{"formula": "Ga DB backed by three N atoms near the interface of SiO2 with the polar faces of Al0.25Ga0.75N", "case": "0.6 Å into the Al0.25Ga0.75N from interface 1, the metal face, (0001), of Al0.25Ga0.75N against SiO2, total charge 0, reaction: among the atoms of Ga-H + NH3, a step that breaks Ga-H, Ga-O and N-H and forms Al-N, Al-H, Ga-O and H-H", "xc": "RPBE", "remark": "one path at one site in one model; a more direct path may be much lower; the H2 is bound to the site; not checked against measurements", "transition-state energy relative to the isolated neutral passivated site and gas-phase NH3 [eV]": 1.19}